## V₂MoRu (space group P4/mmm, no. 123)
r2SCAN results
unit-cell parameter a: 4.274 angstrom
c-axis lattice parameter: 3.014 angstrom

## Rb₂Ba₃Cu₂Sb₂S₁₀ (space group P1̄, no. 2), Cl_S (next to 1 Sb), substituted fraction x = 1/20
LDA results
total spin moment m_s of the cell: 0.993 μB
max. atomic spin moment m_s: 0.310 μB

## Ca₄Ag₂Ga (space group R3̄m, no. 166)
optPBE-vdW results
remark: doubtful: it includes the strain energy of another functional's geometry
enthalpy of formation: -0.34 eV atom⁻¹

## HfZn3Ga3 (space group R-3m)
HSEsol results
calculated bandgap: 0.00 eV

## ZnCdO₂ (space group Cm, no. 8)
B1WC results
calculated bandgap: 1.35 eV

## Ta₄Ti₃VFe₄ (space group P2/m, no. 10)
r2SCAN results
remark: doubtful
average bond length from V to its 6 closest atoms: 2.501 angstrom
average bond length from Ti to its 6 closest atoms: 2.529 angstrom

## TaNbO₄ (space group I4₁, no. 80)
HSE06 results
calculated width of the largest electronic gap close to E_F: 2.060 eV
calculated highest occupied to lowest unoccupied eigenvalue gap: 1.262 eV

## Li₂InAlSe₄ (space group I4̄2m, no. 121), neutral V_Li, supercell of 40 atoms
r2SCAN results
total spin moment m_s of the cell: 1 μB
max. atomic spin moment m_s: 0.118 μB